{"formula": "charge-compensated Y-doped tetragonal HfO2 (P42/nmc) with Y on 6.25% of cation sites and vacancies on 1.56% of O sites", "case": "coherent with the (111) plane of the polar phase at +2% biaxial strain, in its own most stable orientation, one SQS supercell (Hf30Y2O63)", "xc": "DFT-r2SCAN", "remark": "not checked against measurements; the tetragonal cell is distorted, and is tetragonal only on average", "shortest edge of the pseudocubic cell [Å]": 5.106, "middle edge of the pseudocubic cell [Å]": 5.114, "longest edge of the pseudocubic cell [Å]": 5.223}